crystal & space group & system & functional & unit-cell edge length a [angstrom] & c lattice constant [angstrom] & ρ [g/cm^3] & average nearest-neighbour interatomic distance [angstrom] & minimum first-shell coordination distance d$_{min}$ of Ni [angstrom] & longest Ni bond length in the first coordination shell [angstrom] \\
\hline
Ni7AuIn4 & P-6m2 & at 4 GPa & DFT-PBEsol & 4.292 & 10.43 & 10.65 & 2.498 & 2.478 & 2.847 \\